Relaxed structures from a DFT study of Ti substituting for Mo at the (103)[010] symmetric tilt grain boundary in C11b MoSi2

They can include metastable forms and reference structures, such as a clean host or a free molecule. Learned potentials proposed many of the starting structures, and made any amorphous part.

A periodic cell (Mo59Si120Ti), relaxed in r2SCAN with the first 15 atoms held:
180
Lattice="8.0044 6.1925 0 -8.0044 6.1925 0 0 0 24.2458" pbc="T T T"
Si -2.401 2.335 0
Si 0.8 2.334 0
Mo -4.002 4.344 0
Mo -0.8 4.344 0
Mo 2.401 4.343 0
Mo 5.603 4.344 0
Si -5.603 6.363 0
Si -2.401 6.364 0
Si 0.8 6.364 0
Si 4.002 6.364 0
Si 7.204 6.364 0
Si -4.002 8.527 0
Si -0.8 8.527 0
Si 2.401 8.527 0
Mo 0.8 10.536 0
Mo -0.793 1.861 2.023
Si -2.397 3.917 2.022
Si 0.805 3.916 2.022
Si 4.007 3.916 2.023
Si -7.199 5.996 2.022
Si -3.998 5.996 2.022
Si -0.794 5.996 2.022
Si 2.407 5.996 2.022
Si 5.608 5.996 2.022
Mo -5.594 8.053 2.022
Mo -2.393 8.053 2.024
Mo 0.808 8.053 2.022
Mo 4.011 8.053 2.022
Si -0.796 10.109 2.023
Si 2.405 10.109 2.023
Si 0.805 1.435 4.032
Mo -5.598 5.579 4.042
Mo -2.396 5.579 4.043
Mo 0.806 5.579 4.043
Mo 4.008 5.578 4.043
Mo 7.209 5.578 4.043
Si -3.997 7.63 4.035
Si -0.795 7.631 4.035
Si 2.407 7.628 4.032
Si 5.608 7.627 4.033
Si -3.997 3.521 4.056
Si -0.794 3.521 4.056
Si 2.408 3.521 4.059
Si -2.396 9.714 4.062
Si 0.805 9.714 4.06
Si -3.996 5.153 6.048
Si -0.796 5.153 6.048
Si -0.795 1.037 6.08
Mo -2.396 3.089 6.066
Mo 0.805 3.094 6.062
Si 2.414 5.147 6.057
Si 5.609 5.15 6.056
Si -5.6 7.233 6.078
Si -2.395 7.24 6.085
Si 0.81 7.233 6.078
Si 4.009 7.23 6.08
Mo -3.997 9.287 6.072
Mo -0.795 9.287 6.073
Mo 2.409 9.287 6.062
Si 0.799 11.339 6.058
Si -0.794 2.668 8.069
Si 2.398 2.672 8.072
Si 4.012 4.746 8.137
Si -5.589 4.758 8.088
Si -2.396 4.76 8.089
Si 0.798 4.758 8.087
Mo -7.197 6.806 8.086
Mo -3.997 6.81 8.087
Mo -0.794 6.81 8.087
Mo 2.406 6.806 8.086
Mo 5.609 6.793 8.096
Si -2.396 8.881 8.102
Si 0.815 8.864 8.072
Si 4.007 8.86 8.069
Si -0.799 10.939 8.137
Si -2.396 2.286 10.097
Si 0.792 2.271 10.098
Mo -3.99 4.334 10.095
Mo -0.796 4.334 10.096
Mo 2.377 4.333 10.1
Si -5.589 6.395 10.1
Si -2.397 6.389 10.106
Si 0.796 6.396 10.1
Si 4.003 6.38 10.119
Si 7.212 6.38 10.12
Si -4.013 8.476 10.111
Si -0.78 8.477 10.111
Si 2.421 8.464 10.098
Mo 0.839 10.525 10.102
Ti -2.396 10.52 10.28
Mo -0.789 1.879 12.129
Si 3.883 3.845 12.129
Si -2.399 3.878 12.12
Si 0.793 3.871 12.12
Si -7.193 6.031 12.119
Si -3.997 6.018 12.119
Si -0.801 6.018 12.119
Si 2.395 6.032 12.118
Si 5.606 6.13 12.086
Mo -5.619 8.035 12.126
Mo -2.399 8.011 12.123
Mo 0.82 8.035 12.127
Mo 3.997 8.072 12.128
Si -0.677 10.037 12.129
Si 2.414 10.064 12.121
Mo 5.603 4.345 14.031
Si -2.402 2.29 14.142
Si 0.797 2.283 14.147
Mo -4.01 4.338 14.147
Mo -0.798 4.338 14.147
Mo 2.403 4.333 14.145
Si -5.606 6.389 14.143
Si -2.402 6.388 14.133
Si 0.802 6.388 14.143
Si 3.997 6.401 14.133
Si 7.209 6.401 14.133
Si -4.01 8.46 14.13
Si -0.793 8.459 14.13
Si 2.403 8.475 14.148
Mo 0.795 10.525 14.147
Si 4.004 4.751 16.13
Mo 5.601 6.796 16.147
Si -0.805 10.943 16.13
Si -0.801 2.673 16.177
Si 2.398 2.674 16.175
Si -5.598 4.763 16.157
Si -2.403 4.762 16.152
Si 0.793 4.763 16.157
Mo -7.207 6.808 16.158
Mo -4 6.815 16.158
Mo -0.805 6.815 16.158
Mo 2.401 6.807 16.158
Si -2.402 8.872 16.164
Si 0.801 8.866 16.176
Si 4 8.866 16.177
Si -0.804 1.044 18.166
Mo -2.403 3.097 18.18
Mo 0.798 3.099 18.181
Mo 4.003 3.1 18.172
Si -4.004 5.155 18.199
Si -0.803 5.155 18.199
Si 2.402 5.153 18.195
Si 5.601 5.155 18.192
Si -5.606 7.238 18.168
Si -2.404 7.238 18.167
Si 0.799 7.238 18.168
Si 4.001 7.236 18.167
Mo -0.805 9.293 18.172
Mo 2.4 9.291 18.182
Si 0.795 11.345 18.195
Si 0.798 1.44 20.214
Si -4.005 3.525 20.191
Si -0.803 3.525 20.191
Si 2.399 3.525 20.189
Mo -5.606 5.583 20.203
Mo -2.404 5.583 20.203
Mo 0.798 5.583 20.203
Mo 4.001 5.582 20.201
Mo 7.201 5.582 20.201
Si -4.005 7.633 20.214
Si -0.803 7.633 20.214
Si 2.399 7.632 20.214
Si 5.6 7.632 20.214
Si -2.404 9.718 20.187
Si 0.797 9.718 20.189
Mo -0.807 1.863 22.222
Mo 2.395 1.863 22.221
Si -2.404 3.919 22.226
Si 0.798 3.919 22.226
Si 4 3.919 22.225
Si -7.207 5.999 22.226
Si -4.006 5.999 22.226
Si -0.803 5.999 22.226
Si 2.398 5.999 22.226
Si 5.6 5.999 22.226
Mo -2.408 8.056 22.222
Mo 0.794 8.056 22.221
Mo 3.996 8.055 22.221
Si -0.803 10.111 22.225
Si 2.399 10.111 22.226

A periodic cell (Mo59Si120Ti), relaxed in r2SCAN with the first 15 atoms held:
180
Lattice="8.0044 6.1925 0 -8.0044 6.1925 0 0 0 24.2458" pbc="T T T"
Si -2.401 2.335 0
Si 0.8 2.334 0
Mo -4.002 4.344 0
Mo -0.8 4.344 0
Mo 2.401 4.343 0
Mo 5.603 4.344 0
Si -5.603 6.363 0
Si -2.401 6.364 0
Si 0.8 6.364 0
Si 4.002 6.364 0
Si 7.204 6.364 0
Si -4.002 8.527 0
Si -0.8 8.527 0
Si 2.401 8.527 0
Mo 0.8 10.536 0
Mo -0.751 1.862 2.019
Si -2.376 3.918 2.021
Si 0.826 3.918 2.021
Si 4.028 3.918 2.021
Si -7.177 5.997 2.019
Si -3.975 5.997 2.019
Si -0.773 5.997 2.02
Si 2.429 5.997 2.019
Si 5.63 5.998 2.019
Mo -5.553 8.055 2.02
Mo -2.351 8.055 2.02
Mo 0.85 8.055 2.02
Mo 4.052 8.055 2.02
Si -0.775 10.111 2.021
Si 2.427 10.111 2.021
Si 0.83 1.44 4.031
Mo -5.575 5.582 4.037
Mo -2.372 5.582 4.036
Mo 0.831 5.582 4.037
Mo 4.032 5.582 4.037
Si -3.974 7.632 4.03
Si -0.772 7.632 4.03
Si 2.43 7.633 4.031
Si 5.632 7.633 4.031
Mo -0.771 11.775 4.037
Si -3.973 3.525 4.056
Si -0.77 3.525 4.056
Si 2.431 3.525 4.055
Si -2.371 9.718 4.055
Si 0.831 9.718 4.055
Si -3.973 5.157 6.05
Si -0.77 5.157 6.05
Si 2.433 5.156 6.049
Si 5.633 5.156 6.049
Si 0.83 11.348 6.048
Si -0.77 1.047 6.076
Mo -2.372 3.101 6.059
Mo 0.83 3.1 6.059
Si -5.571 7.238 6.076
Si -2.371 7.237 6.077
Si 0.83 7.238 6.076
Si 4.033 7.239 6.076
Mo -3.974 9.295 6.058
Mo -0.771 9.295 6.058
Mo 2.43 9.293 6.059
Si -0.77 2.681 8.07
Si 2.437 2.677 8.077
Si -5.576 4.763 8.095
Si -2.372 4.771 8.101
Si 0.83 4.763 8.095
Si 4.03 4.761 8.096
Mo -7.177 6.815 8.08
Mo -3.979 6.811 8.071
Mo -0.765 6.811 8.07
Mo 2.433 6.814 8.081
Mo 5.632 6.813 8.081
Si -2.371 8.87 8.068
Si 0.824 8.869 8.076
Si 4.031 8.874 8.07
Si -0.769 10.954 8.094
Si -2.375 2.289 10.1
Si 0.827 2.29 10.101
Mo -3.959 4.336 10.101
Mo -0.751 4.336 10.1
Mo 2.448 4.347 10.105
Si -5.58 6.401 10.108
Si -2.377 6.42 10.134
Si 0.829 6.4 10.108
Si 4.026 6.402 10.104
Si 7.233 6.402 10.104
Si -3.964 8.47 10.118
Si -0.787 8.469 10.117
Si 2.425 8.482 10.101
Mo -2.351 10.546 10.096
Mo 0.849 10.539 10.1
Mo -0.802 1.866 12.123
Mo 2.384 1.87 12.124
Si -2.401 3.872 12.123
Si 0.784 3.885 12.125
Si 4.02 3.854 12.121
Si -7.207 6.033 12.122
Si 2.405 6.033 12.124
Si 5.604 6.037 12.123
Si -3.986 6.053 12.123
Si -0.816 6.053 12.122
Ti -2.401 8.059 12.123
Mo 0.818 8.062 12.122
Mo 4.004 8.058 12.123
Si -0.817 10.046 12.125
Si 2.419 10.077 12.12
Si -2.427 2.289 14.146
Si 0.777 2.289 14.145
Mo -4.05 4.336 14.146
Mo -0.843 4.337 14.145
Mo 2.353 4.347 14.146
Mo 5.554 4.354 14.15
Si -5.631 6.4 14.138
Si -2.425 6.42 14.112
Si 0.778 6.401 14.137
Si 3.973 6.402 14.142
Si 7.181 6.402 14.142
Si -4.014 8.469 14.129
Si -0.838 8.47 14.128
Si 2.376 8.483 14.144
Mo 0.755 10.54 14.14
Si -2.43 4.771 16.145
Mo 0.769 0.622 16.165
Si -0.829 2.682 16.175
Si 2.378 2.676 16.17
Si -5.632 4.763 16.151
Si 0.774 4.763 16.151
Si 3.972 4.762 16.152
Mo -4.037 6.811 16.176
Mo -0.823 6.811 16.175
Mo 2.375 6.815 16.166
Mo 5.575 6.813 16.165
Si -2.431 8.87 16.177
Si 0.765 8.869 16.169
Si 3.972 8.874 16.175
Si -0.827 10.954 16.15
Si -0.831 1.047 18.17
Mo -2.43 3.101 18.187
Mo 0.772 3.101 18.187
Mo 3.973 3.102 18.188
Si -4.033 5.157 18.196
Si -0.83 5.157 18.196
Si 2.372 5.156 18.198
Si 5.573 5.156 18.197
Si -5.632 7.238 18.17
Si -2.431 7.237 18.169
Si 0.769 7.239 18.17
Si 3.972 7.24 18.17
Mo -0.829 9.295 18.188
Mo 2.372 9.293 18.187
Si 0.769 11.348 18.197
Si 0.772 1.44 20.215
Si -4.033 3.525 20.19
Si -0.83 3.525 20.19
Si 2.371 3.526 20.191
Mo -5.633 5.582 20.209
Mo -2.43 5.582 20.21
Mo 0.772 5.583 20.209
Mo 3.973 5.583 20.209
Mo 7.175 5.583 20.209
Si -4.031 7.632 20.216
Si -0.829 7.632 20.216
Si 2.372 7.633 20.215
Si 5.574 7.633 20.215
Si -2.431 9.718 20.191
Si 0.771 9.718 20.191
Mo -0.851 1.862 22.226
Mo 2.351 1.862 22.226
Si -2.427 3.918 22.225
Si 0.775 3.918 22.225
Si 3.977 3.918 22.225
Si -7.231 5.998 22.226
Si -4.029 5.997 22.226
Si -0.828 5.997 22.226
Si 2.374 5.997 22.226
Si 5.576 5.998 22.226
Mo -2.452 8.055 22.226
Mo 0.75 8.055 22.226
Mo 3.952 8.055 22.226
Si -0.826 10.11 22.225
Si 2.376 10.11 22.225

A slab (Mo59Si120Ti), relaxed in r2SCAN with the first 15 atoms held:
180
Lattice="8.0044 6.1925 0 -8.0044 6.1925 0 0 0 35.27" pbc="T T F"
Si -2.403 2.334 18.648
Si 0.799 2.334 18.648
Mo -4.004 4.343 18.646
Mo -0.802 4.343 18.646
Mo 2.4 4.343 18.646
Mo 5.601 4.343 18.646
Si -5.604 6.364 18.648
Si -2.403 6.364 18.648
Si 0.799 6.364 18.648
Si 4 6.364 18.648
Si 7.202 6.364 18.648
Si -4.004 8.526 18.648
Si -0.802 8.526 18.648
Si 2.4 8.526 18.648
Mo 0.799 10.535 18.646
Si -2.4 3.866 6.497
Si 0.802 3.866 6.497
Si 4.004 3.866 6.497
Si -0.799 10.058 6.497
Si 2.403 10.058 6.497
Mo -0.796 1.833 6.613
Si -7.203 6.067 6.578
Si -4.001 6.067 6.578
Si -0.8 6.067 6.578
Si 2.402 6.067 6.578
Si 5.604 6.067 6.578
Mo -5.598 8.026 6.613
Mo -2.397 8.026 6.613
Mo 0.805 8.026 6.613
Mo 4.007 8.026 6.613
Si -2.399 2.27 8.514
Si 0.803 2.27 8.514
Mo -4.002 4.354 8.53
Mo -0.801 4.354 8.53
Mo 2.401 4.354 8.53
Mo 5.603 4.354 8.529
Si -5.602 6.412 8.541
Si -2.4 6.412 8.541
Si 0.802 6.412 8.541
Si 4.004 6.412 8.541
Si 7.205 6.412 8.541
Si -4 8.462 8.514
Si -0.798 8.462 8.514
Si 2.404 8.462 8.514
Mo 0.8 10.547 8.53
Si -5.602 4.767 10.541
Si -2.4 4.767 10.541
Si 0.801 4.767 10.541
Si 4.003 4.767 10.541
Si -0.799 10.959 10.541
Mo 0.801 0.63 10.582
Si -0.8 2.688 10.564
Si 2.402 2.688 10.563
Mo -4.002 6.823 10.582
Mo -0.8 6.823 10.582
Mo 2.402 6.823 10.582
Mo 5.604 6.823 10.582
Si -2.401 8.88 10.563
Si 0.801 8.88 10.563
Si 4.003 8.88 10.563
Si -0.8 1.047 12.569
Mo -2.401 3.103 12.588
Mo 0.801 3.103 12.588
Mo 4.003 3.103 12.588
Si -4.002 5.16 12.593
Si -0.8 5.16 12.593
Si 2.402 5.16 12.593
Si 5.604 5.16 12.593
Si -5.602 7.239 12.569
Si -2.4 7.239 12.569
Si 0.801 7.239 12.569
Si 4.003 7.239 12.569
Mo -0.8 9.296 12.588
Mo 2.402 9.296 12.588
Si 0.801 11.352 12.593
Si 0.801 1.441 14.616
Si -4.002 3.527 14.589
Si -0.8 3.527 14.589
Si 2.402 3.527 14.589
Mo -5.603 5.583 14.613
Mo -2.401 5.583 14.613
Mo 0.801 5.583 14.613
Mo 4.003 5.583 14.613
Mo 7.204 5.583 14.613
Si -4.002 7.634 14.616
Si -0.8 7.634 14.616
Si 2.402 7.634 14.616
Si 5.603 7.634 14.616
Si -2.401 9.719 14.589
Si 0.801 9.719 14.589
Mo -0.799 1.863 16.63
Mo 2.402 1.863 16.629
Si -2.401 3.918 16.625
Si 0.801 3.918 16.626
Si 4.002 3.918 16.626
Si -7.204 5.997 16.627
Si -4.002 5.997 16.627
Si -0.8 5.996 16.627
Si 2.402 5.997 16.627
Si 5.603 5.997 16.627
Mo -2.4 8.055 16.63
Mo 0.802 8.055 16.629
Mo 4.004 8.055 16.629
Si -0.8 10.111 16.626
Si 2.401 10.111 16.626
Mo -0.805 1.862 20.663
Mo 2.397 1.863 20.662
Si -2.405 3.92 20.669
Si 0.798 3.919 20.669
Si 3.999 3.92 20.667
Si -7.207 5.997 20.668
Si -4.006 5.997 20.668
Si -0.803 5.997 20.668
Si 2.398 5.997 20.668
Si 5.6 5.998 20.668
Mo -2.407 8.055 20.664
Mo 0.794 8.055 20.662
Mo 3.997 8.055 20.663
Si -0.803 10.112 20.667
Si 2.397 10.112 20.669
Si 0.799 1.441 22.68
Si -4.007 3.522 22.705
Si -0.803 3.522 22.705
Si 2.402 3.524 22.704
Mo -5.607 5.583 22.684
Mo -2.405 5.584 22.685
Mo 0.798 5.583 22.684
Mo 3.999 5.585 22.684
Mo 7.2 5.584 22.684
Si -4.005 7.634 22.682
Si -0.805 7.634 22.682
Si 2.396 7.633 22.68
Si 5.6 7.634 22.68
Si -2.405 9.721 22.701
Si 0.793 9.717 22.705
Si -0.802 1.052 24.728
Mo -2.405 3.1 24.695
Mo 0.801 3.105 24.69
Mo 4.005 3.113 24.697
Si -4.006 5.165 24.702
Si -0.804 5.165 24.702
Si 2.401 5.163 24.706
Si 5.6 5.169 24.704
Si -5.599 7.248 24.725
Si -2.404 7.248 24.735
Si 0.79 7.248 24.724
Si 3.996 7.245 24.728
Mo -0.81 9.305 24.697
Mo 2.394 9.297 24.691
Si 0.794 11.355 24.706
Mo 0.797 0.635 26.747
Si -0.793 2.708 26.723
Si 2.414 2.688 26.734
Mo -4.003 6.826 26.736
Mo -0.806 6.826 26.735
Mo 2.398 6.826 26.746
Si 0.783 8.881 26.735
Si 3.989 8.899 26.724
Si -5.608 4.743 26.756
Si -2.404 4.745 26.757
Si 0.8 4.743 26.755
Si 4.01 4.766 26.754
Mo 5.6 6.829 26.756
Si -2.404 8.881 26.764
Si -0.815 10.957 26.756
Si -2.399 2.369 28.671
Si 0.796 2.354 28.699
Mo -4.005 4.313 28.652
Mo -0.799 4.313 28.651
Mo 2.437 4.299 28.65
Si -4.01 8.48 28.723
Si -0.796 8.476 28.725
Si 2.402 8.546 28.703
Mo 0.762 10.491 28.651
Ti 5.601 4.349 28.843
Si -5.599 6.331 28.773
Si 0.791 6.331 28.773
Si -2.407 6.358 28.785
Si 3.943 6.4 28.758
Si 7.253 6.396 28.758

A slab (Mo59Si120Ti), relaxed in r2SCAN with the first 15 atoms held:
180
Lattice="8.0044 6.1925 0 -8.0044 6.1925 0 0 0 35.27" pbc="T T F"
Si -2.403 2.334 18.648
Si 0.799 2.334 18.648
Mo -4.004 4.343 18.646
Mo -0.802 4.343 18.646
Mo 2.4 4.343 18.646
Mo 5.601 4.343 18.646
Si -5.604 6.364 18.648
Si -2.403 6.364 18.648
Si 0.799 6.364 18.648
Si 4 6.364 18.648
Si 7.202 6.364 18.648
Si -4.004 8.526 18.648
Si -0.802 8.526 18.648
Si 2.4 8.526 18.648
Mo 0.799 10.535 18.646
Si -2.4 3.867 6.497
Si 0.802 3.867 6.497
Si 4.004 3.867 6.497
Si -0.798 10.059 6.497
Si 2.403 10.059 6.497
Mo -0.796 1.834 6.613
Si -7.203 6.068 6.578
Si -4.001 6.068 6.578
Si -0.8 6.068 6.578
Si 2.402 6.068 6.578
Si 5.604 6.068 6.579
Mo -5.598 8.027 6.612
Mo -2.396 8.027 6.613
Mo 0.805 8.027 6.613
Mo 4.007 8.027 6.613
Si -2.399 2.271 8.514
Si 0.803 2.271 8.514
Mo -4.002 4.355 8.529
Mo -0.8 4.355 8.529
Mo 2.401 4.355 8.529
Mo 5.603 4.355 8.529
Si -5.602 6.413 8.541
Si -2.4 6.413 8.541
Si 0.802 6.413 8.541
Si 4.004 6.413 8.541
Si 7.206 6.413 8.541
Si -4 8.463 8.514
Si -0.798 8.463 8.514
Si 2.404 8.463 8.514
Mo 0.8 10.548 8.529
Si -5.602 4.768 10.541
Si -2.4 4.768 10.541
Si 0.801 4.768 10.541
Si 4.003 4.768 10.541
Si -0.799 10.96 10.541
Mo 0.801 0.631 10.582
Si -0.8 2.689 10.564
Si 2.402 2.689 10.564
Mo -4.001 6.824 10.582
Mo -0.8 6.824 10.582
Mo 2.402 6.824 10.582
Mo 5.604 6.824 10.582
Si -2.4 8.881 10.564
Si 0.801 8.881 10.564
Si 4.003 8.881 10.564
Si -0.799 1.048 12.57
Mo -2.401 3.104 12.588
Mo 0.801 3.104 12.587
Mo 4.003 3.104 12.587
Si -4.002 5.16 12.593
Si -0.8 5.16 12.593
Si 2.402 5.16 12.593
Si 5.604 5.161 12.593
Si -5.602 7.24 12.569
Si -2.4 7.24 12.569
Si 0.801 7.24 12.569
Si 4.003 7.24 12.57
Mo -0.8 9.297 12.587
Mo 2.402 9.297 12.588
Si 0.801 11.353 12.593
Si 0.801 1.442 14.616
Si -4.001 3.527 14.59
Si -0.8 3.527 14.59
Si 2.402 3.527 14.59
Mo -5.603 5.584 14.612
Mo -2.401 5.584 14.612
Mo 0.801 5.584 14.612
Mo 4.003 5.584 14.613
Mo 7.204 5.584 14.612
Si -4.002 7.635 14.616
Si -0.8 7.635 14.616
Si 2.402 7.635 14.616
Si 5.604 7.635 14.616
Si -2.401 9.72 14.59
Si 0.801 9.72 14.59
Mo -0.798 1.863 16.63
Mo 2.404 1.863 16.629
Si -2.401 3.919 16.627
Si 0.801 3.919 16.627
Si 4.003 3.919 16.626
Si -7.203 5.997 16.628
Si -4.002 5.997 16.628
Si -0.8 5.997 16.628
Si 2.401 5.997 16.628
Si 5.604 5.997 16.628
Mo -2.4 8.056 16.629
Mo 0.801 8.056 16.629
Mo 4.004 8.056 16.63
Si -0.8 10.112 16.627
Si 2.401 10.112 16.627
Mo -0.807 1.863 20.661
Mo 2.395 1.863 20.66
Si -2.405 3.92 20.669
Si 0.798 3.918 20.669
Si 3.999 3.917 20.67
Si -7.208 5.997 20.669
Si -4.006 5.997 20.669
Si -0.803 5.997 20.669
Si 2.398 5.996 20.669
Si 5.6 5.996 20.669
Mo -2.405 8.055 20.66
Mo 0.797 8.055 20.661
Mo 3.997 8.053 20.663
Si -0.805 10.111 20.669
Si 2.398 10.113 20.669
Si 0.801 1.439 22.686
Si -4.006 3.529 22.709
Si -0.8 3.526 22.701
Si 2.397 3.521 22.709
Mo -5.608 5.585 22.681
Mo -2.404 5.586 22.68
Mo 0.8 5.585 22.679
Mo 3.999 5.575 22.692
Mo 7.197 5.585 22.68
Si -4.006 7.634 22.684
Si -0.808 7.632 22.686
Si 2.4 7.635 22.681
Si 5.598 7.635 22.681
Si -2.404 9.713 22.71
Si 0.793 9.719 22.701
Si -0.811 1.062 24.721
Mo -2.402 3.113 24.688
Mo 0.795 3.114 24.691
Si -4.005 5.179 24.708
Si -0.797 5.173 24.699
Si 2.397 5.168 24.71
Si 5.601 5.168 24.71
Si -5.611 7.247 24.747
Si -2.4 7.248 24.747
Si 3.999 7.25 24.73
Si 0.804 7.255 24.72
Mo -4.006 9.284 24.712
Mo -0.802 9.307 24.691
Mo 2.395 9.305 24.688
Si 0.79 11.366 24.7
Mo 0.787 0.641 26.723
Si -0.797 2.695 26.74
Si 2.373 2.71 26.749
Mo -0.794 6.835 26.722
Mo 2.396 6.844 26.738
Mo 5.6 6.845 26.74
Si -2.379 8.903 26.748
Si 0.792 8.887 26.741
Si 3.999 8.917 26.71
Si 0.803 4.75 26.758
Si -5.649 4.753 26.752
Si -2.36 4.754 26.753
Si 4 4.764 26.78
Si -0.807 10.942 26.759
Ti -4.005 6.809 26.851
Mo -4.003 4.387 28.611
Si -2.444 2.378 28.676
Mo -0.797 4.305 28.675
Mo 2.377 4.343 28.672
Si -4.004 8.606 28.666
Si 2.439 8.566 28.68
Mo -2.378 10.537 28.672
Mo 0.798 10.494 28.676
Si 0.818 2.323 28.763
Si -5.737 6.366 28.804
Si -2.272 6.367 28.805
Si 0.764 6.353 28.778
Si 3.998 6.387 28.78
Si 7.24 6.35 28.78
Si -0.828 8.515 28.761
